With HSEsol, we obtain for F_i in cubic indium oxide (ground-state configuration in each charge state) (remark: the supercell may bias an open shell's anisotropy; not checked against measurements) an algebraically smallest eigenvalue of Pij, the elastic dipole tensor, in the 0 charge state (positive if the crystal expands) of 4.8 eV, a middle principal value of the elastic dipole tensor Pij at q = 0 (positive = expands the crystal) of 8.9 eV and a maximum eigenvalue of the elastic dipole tensor Pij for q = 0 (positive = expansive) of 12.8 eV.
Calculations on the (Si_Hf–Cu_i) defect complex in monoclinic hafnium oxide [P2_1/c] (ground-state configuration in each charge state) with HSE06 (remark: the supercell may bias an open shell's anisotropy; not checked against measurements) yield a lowest eigenvalue of the elastic dipole tensor in charge state +2, with the Fermi level at the VBM (positive for lattice expansion) of -13.3 eV, an elastic dipole P_mid (intermediate eigenvalue, positive for outward expansion of the crystal), charge +2, EF = VBM of 3.2 eV and a largest principal value of the elastic dipole tensor in charge state +2 with the Fermi level at the VBM (positive for lattice expansion) of 10.4 eV.
With HSE06, we obtain for Y_Si in diamond cubic silicon [Fd-3m] (ground-state configuration in each charge state) a lowest eigenvalue of the elastic dipole tensor in charge state +1, with the Fermi level at the VBM (positive for lattice expansion) of 2.6 eV, an elastic dipole P_mid (intermediate eigenvalue, positive for outward expansion of the crystal), charge +1, EF = VBM of 6.1 eV and a largest principal value of the elastic dipole tensor in charge state +1 with the Fermi level at the VBM (positive for lattice expansion) of 10.9 eV.
Calculations on Ni_Ti in rock-salt titanium nitride with r²SCAN (remark: not checked against measurements) yield a lowest eigenvalue of the elastic dipole tensor (positive for lattice expansion) of 0.6 eV, a second-largest principal component of the elastic dipole tensor (positive if the defect expands the lattice) of 0.6 eV and a largest principal value of the elastic dipole tensor (positive for lattice expansion) of 3.3 eV.
Calculations on the (Ga_Hf–V_O) defect complex in HZO [Pc] (chemically ordered alloy, most stable configuration at every charge state) with HSE06 (remark: not checked against measurements) yield a lowest eigenvalue of the elastic dipole tensor in charge state -1, with the Fermi level at the VBM (positive for lattice expansion) of -1.4 eV, an elastic dipole P_mid (intermediate eigenvalue, positive for outward expansion of the crystal), charge -1, EF = VBM of 1.1 eV and a largest principal value of the elastic dipole tensor in charge state -1 with the Fermi level at the VBM (positive for lattice expansion) of 5.7 eV.
With r²SCAN, we obtain for Li_i in β-gallium oxide (lowest-energy structure on the migration pathway) (remark: not checked against measurements) a lowest eigenvalue of the elastic dipole tensor in charge state +1, with the Fermi level at the VBM (positive for lattice expansion) of 1.3 eV, an elastic dipole P_mid (intermediate eigenvalue, positive for outward expansion of the crystal), charge +1, EF = VBM of 5.0 eV and a largest principal value of the elastic dipole tensor in charge state +1 with the Fermi level at the VBM (positive for lattice expansion) of 11.0 eV.
Calculations on B on Si's site next to a vacancy of N in beta-Si3N4 [P63/m] (in its lowest form at each charge) with HSE06 (remark: not checked against measurements) yield a lowest eigenvalue of the elastic dipole tensor in charge state +2, with the Fermi level at the VBM (positive for lattice expansion) of -15.1 eV, an elastic dipole P_mid (intermediate eigenvalue, positive for outward expansion of the crystal), charge +2, EF = VBM of 3.0 eV and a largest principal value of the elastic dipole tensor in charge state +2 with the Fermi level at the VBM (positive for lattice expansion) of 10.2 eV.
Calculations on Rh_Ga in wurtzite gallium nitride [P6_3mc] (ground-state configuration in each charge state) with r²SCAN (remark: not checked against measurements) yield a lowest eigenvalue of the elastic dipole tensor in charge state -1, with the Fermi level at the VBM (positive for lattice expansion) of 6.3 eV, an elastic dipole P_mid (intermediate eigenvalue, positive for outward expansion of the crystal), charge -1, EF = VBM of 6.3 eV and a largest principal value of the elastic dipole tensor in charge state -1 with the Fermi level at the VBM (positive for lattice expansion) of 9.8 eV.
With DD-r²SCAN, we obtain for the (B_Al–B_Al) defect complex in wurtzite aluminum nitride [P6_3mc] (ground-state configuration in each charge state) (remark: not checked against measurements) a lowest eigenvalue of the elastic dipole tensor in charge state +1, with the Fermi level at the VBM (positive for lattice expansion) of -28.0 eV, an elastic dipole P_mid (intermediate eigenvalue, positive for outward expansion of the crystal), charge +1, EF = VBM of -20.2 eV and a largest principal value of the elastic dipole tensor in charge state +1 with the Fermi level at the VBM (positive for lattice expansion) of -11.9 eV.
With DD-r²SCAN, we obtain for interstitial B in 4H-SiC [P63mc] (in its lowest form at each charge) (remark: not checked against measurements) a lowest eigenvalue of the elastic dipole tensor in charge state +3, with the Fermi level at the VBM (positive for lattice expansion) of -6.9 eV, an elastic dipole P_mid (intermediate eigenvalue, positive for outward expansion of the crystal), charge +3, EF = VBM of 6.9 eV and a largest principal value of the elastic dipole tensor in charge state +3 with the Fermi level at the VBM (positive for lattice expansion) of 6.9 eV.
With r²SCAN, we obtain for the (N_O–F_i) defect complex in IGZO [P2/m] (cation-ordered phase, lowest-total-energy configuration at each defect charge) (remark: the pair may not be bound; the supercell may bias an open shell's anisotropy; not checked against measurements) a lowest eigenvalue of the elastic dipole tensor in charge state -1, with the Fermi level at the VBM (positive for lattice expansion) of 4.2 eV, an elastic dipole P_mid (intermediate eigenvalue, positive for outward expansion of the crystal), charge -1, EF = VBM of 10.0 eV and a largest principal value of the elastic dipole tensor in charge state -1 with the Fermi level at the VBM (positive for lattice expansion) of 14.2 eV.
With HSE06, we obtain for interstitial C in rutile SnO2 [P42/mnm] (in the lowest form on its migration path) (remark: a rival form or path lies close; not checked against measurements) a lowest eigenvalue of the elastic dipole tensor in charge state +4, with the Fermi level at the VBM (positive for lattice expansion) of 2.8 eV, an elastic dipole P_mid (intermediate eigenvalue, positive for outward expansion of the crystal), charge +4, EF = VBM of 3.5 eV and a largest principal value of the elastic dipole tensor in charge state +4 with the Fermi level at the VBM (positive for lattice expansion) of 23.8 eV.
With DD-r²SCAN, we obtain for the (B_Mg–H_i) defect complex in B1 magnesium oxide (ground-state configuration in each charge state) (remark: not checked against measurements) an algebraically smallest eigenvalue of Pij, the elastic dipole tensor, in the 0 charge state (positive if the crystal expands) of 1.3 eV, a middle principal value of the elastic dipole tensor Pij at q = 0 (positive = expands the crystal) of 1.3 eV and a maximum eigenvalue of the elastic dipole tensor Pij for q = 0 (positive = expansive) of 12.1 eV.
With HSE06, we obtain for the (V_Ge–O_i) defect complex in zinc-blende SiGe (chemically ordered alloy, most stable configuration at every charge state) (remark: not checked against measurements) an algebraically smallest eigenvalue of Pij, the elastic dipole tensor, in the 0 charge state (positive if the crystal expands) of -17.0 eV, a middle principal value of the elastic dipole tensor Pij at q = 0 (positive = expands the crystal) of -15.0 eV and a maximum eigenvalue of the elastic dipole tensor Pij for q = 0 (positive = expansive) of 3.4 eV.
With GGA-PBEsol, we obtain for Li_Al in L12 scandium trialuminide (remark: not checked against measurements) a lowest eigenvalue of the elastic dipole tensor (positive for lattice expansion) of 0.7 eV, a second-largest principal component of the elastic dipole tensor (positive if the defect expands the lattice) of 0.7 eV and a largest principal value of the elastic dipole tensor (positive for lattice expansion) of 1.2 eV.
With r²SCAN, we obtain for Co_Al in alpha-alumina (ground-state configuration in each charge state) (remark: not checked against measurements) an algebraically smallest eigenvalue of Pij, the elastic dipole tensor, in the 0 charge state (positive if the crystal expands) of 0.0 eV, a middle principal value of the elastic dipole tensor Pij at q = 0 (positive = expands the crystal) of 0.2 eV and a maximum eigenvalue of the elastic dipole tensor Pij for q = 0 (positive = expansive) of 0.2 eV.
With HSE06, we obtain for Cr_Si in low quartz (silica) (ground-state configuration in each charge state) (remark: the supercell may bias an open shell's anisotropy; not checked against measurements) a lowest eigenvalue of the elastic dipole tensor in charge state -1, with the Fermi level at the VBM (positive for lattice expansion) of 0.8 eV, an elastic dipole P_mid (intermediate eigenvalue, positive for outward expansion of the crystal), charge -1, EF = VBM of 1.3 eV and a largest principal value of the elastic dipole tensor in charge state -1 with the Fermi level at the VBM (positive for lattice expansion) of 8.1 eV.
With r²SCAN, we obtain for Li on Zn's site next to a vacancy of Zn in wurtzite ZnO [P63mc] (in its lowest form at each charge) (remark: the pair may not be bound; not checked against measurements) a lowest eigenvalue of the elastic dipole tensor in charge state -3, with the Fermi level at the VBM (positive for lattice expansion) of -2.4 eV, an elastic dipole P_mid (intermediate eigenvalue, positive for outward expansion of the crystal), charge -3, EF = VBM of -1.1 eV and a largest principal value of the elastic dipole tensor in charge state -3 with the Fermi level at the VBM (positive for lattice expansion) of -0.9 eV.
With r²SCAN, we obtain for Be_C in cubic diamond (carbon) (ground-state configuration in each charge state) (remark: the spin is unsure) an algebraically smallest eigenvalue of Pij, the elastic dipole tensor, in the 0 charge state (positive if the crystal expands) of 8.4 eV, a middle principal value of the elastic dipole tensor Pij at q = 0 (positive = expands the crystal) of 10.4 eV and a maximum eigenvalue of the elastic dipole tensor Pij for q = 0 (positive = expansive) of 17.4 eV.
Calculations on the (F_O–N_O) defect complex in monoclinic zirconia [P2_1/c] (ground-state configuration in each charge state) with HSEsol (remark: the supercell may bias an open shell's anisotropy; unreliable, as a carrier is only weakly bound; not checked against measurements) yield a lowest eigenvalue of the elastic dipole tensor in charge state -1, with the Fermi level at the VBM (positive for lattice expansion) of 2.5 eV, an elastic dipole P_mid (intermediate eigenvalue, positive for outward expansion of the crystal), charge -1, EF = VBM of 3.0 eV and a largest principal value of the elastic dipole tensor in charge state -1 with the Fermi level at the VBM (positive for lattice expansion) of 10.1 eV.
With HSE06, we obtain for interstitial Na in rutile GeO2 [P42/mnm] (in the lowest form on its migration path) (remark: not checked against measurements) a lowest eigenvalue of the elastic dipole tensor in charge state +1, with the Fermi level at the VBM (positive for lattice expansion) of 6.9 eV, an elastic dipole P_mid (intermediate eigenvalue, positive for outward expansion of the crystal), charge +1, EF = VBM of 18.5 eV and a largest principal value of the elastic dipole tensor in charge state +1 with the Fermi level at the VBM (positive for lattice expansion) of 27.5 eV.
With DD-r²SCAN, we obtain for H_i in rhombohedral lanthanum aluminate [R-3c] (ground-state configuration in each charge state) (remark: rough, as the host's stress is far from linear; not checked against measurements) a lowest eigenvalue of the elastic dipole tensor in charge state +1, with the Fermi level at the VBM (positive for lattice expansion) of 1.2 eV, an elastic dipole P_mid (intermediate eigenvalue, positive for outward expansion of the crystal), charge +1, EF = VBM of 2.6 eV and a largest principal value of the elastic dipole tensor in charge state +1 with the Fermi level at the VBM (positive for lattice expansion) of 11.9 eV.
Calculations on Mg_Ge in diamond-cubic germanium [Fd-3m] (ground-state configuration in each charge state) with DD-r²SCAN yield a lowest eigenvalue of the elastic dipole tensor in charge state -1, with the Fermi level at the VBM (positive for lattice expansion) of 0.5 eV, an elastic dipole P_mid (intermediate eigenvalue, positive for outward expansion of the crystal), charge -1, EF = VBM of 7.4 eV and a largest principal value of the elastic dipole tensor in charge state -1 with the Fermi level at the VBM (positive for lattice expansion) of 7.4 eV.
With GGA-PBEsol, we obtain for F_i in cubic yttrium oxide (lowest-energy structure on the migration pathway) (remark: a rival form or path lies close; not checked against measurements) a lowest eigenvalue of the elastic dipole tensor in charge state -1, with the Fermi level at the VBM (positive for lattice expansion) of 3.9 eV, an elastic dipole P_mid (intermediate eigenvalue, positive for outward expansion of the crystal), charge -1, EF = VBM of 6.0 eV and a largest principal value of the elastic dipole tensor in charge state -1 with the Fermi level at the VBM (positive for lattice expansion) of 6.0 eV.